First-principles data

Q: What does r2SCAN+rVV10 give for the reaction O(surface) + 2 HBr(g) → 2 Br(surface) + H2O(g) on bare m-ZrO2(001) in a rearranged geometry after 1:2 exchange of oxygen for bromine at 2.8 O sites/nm² (periodic surface cell, 1.07 nm² in area) (remark: not checked against measurements; a rebuilt layer, which a real surface needn't reach)?
A: The mean energy of reaction for building up this coverage from zero is -1.97 eV and the interval-averaged reaction energy (coverage from 0.9/nm² to the current coverage) is -1.40 eV.

Q: What does rev-vdW-DF2 give for the reaction CoCp(CO)* → Co(Cp)* + CO* on Co(0001)?
A: The Co-C bond length in the transition state (breaking bond) is 2.51 Å, the ν_imag of the transition state (magnitude, slab frozen) is 103 cm^-1, the q_Bader(ads) at the TS is -0.19 e and the E_ZPE(TS) − E_ZPE(IS) is 0.00 eV.

Task: estimate the binary-encounter-Bethe (BEB) theory on G0W0 levels//ωB97X-D3(BJ) result for gaseous SiH3(OCH2CF3) (name: (2,2,2-trifluoroethoxy)silane) (remark: not checked against measurements).
Answer: electron energy at the ionization cross section maximum 94 eV

Q: What does r2SCAN give for an O atom (of a hydroxyl; neighbours In at 2.14 Å (which has 5 O), In at 2.30 Å (5 O), In at 2.34 Å (5 O); H at 0.991 Å; 0.99 Å from the defect) at an O vacancy holding two H (charge +2; as one H on metal and a hydroxyl; the missing O was bonded to 4 In; nearest metals In at 2.1 Å, In at 2.3 Å, In at 2.5 Å, In at 2.6 Å and Ga at 3.3 Å) in a-InGaZnO (In:Ga:Zn = 4:1:1) (remark: such values missed their lab check; a learned potential made the glass)?
A: The ¹⁷O quadrupolar coupling constant C_Q is -5.01 MHz and the EFG asymmetry parameter η is 0.46.

Task: estimate the optB86b-vdW result for a bilayer of SnSSe (Se-Sn-S from the bottom) on SnSe2 in AbC CbA stacking (sites lettered from the bottom, anions in capitals, strained to a common lattice) (remark: not checked against measurements; sensitive to the choice of valence shells).
Answer: ΔE vs. AbC AcB stacking 102.42 meV per unit cell and interlayer distance between facing atomic planes 3.799 Å

Task: estimate the RPBE result for ordered B-for-In substitution (1 per 8 In sites) in InP [F-43m, No. 216] (F-43m In7BP8 cell, zero net charge, [111] tensile loading, transverse and shear stresses relaxed) (remark: the structure may change to another form before the highest stress).
Answer: Cauchy stress at 19.7% tensile strain 7.80 GPa, Cauchy stress at 22.2% tensile strain 7.66 GPa and Cauchy stress at 24.7% tensile strain 6.94 GPa

Task: estimate the binary-encounter-Bethe (BEB) theory on Hartree-Fock orbitals with an ωB97M-V threshold result for gaseous InH2(OEt) (name: ethoxodihydridoindium) (remark: this method missed its lab check).
Answer: peak electron-impact TICS 11.7 Å²

Q: What does HSE06 give for a substitutional Au impurity at the Ga site (Au(Ga)) in wurtzite GaN (charge -1, spin 1/2, about C3v symmetry, nucleus: N with 3 Ga at 1.88 to 1.90 Å and 1 Au at 2.22 Å, 2.22 Å from the atom with the most spin, mean of 3 alike)?
A: The nitrogen-14 hyperfine interaction tensor eigenvalue closest to zero is 0.23 MHz, the principal component of A(¹⁴N) with the second-largest magnitude is 0.25 MHz, the largest-magnitude principal component of the nitrogen-14 hyperfine interaction is 9.74 MHz and the core spin-polarisation contribution to the ¹⁴N Fermi contact term is -2.93 MHz.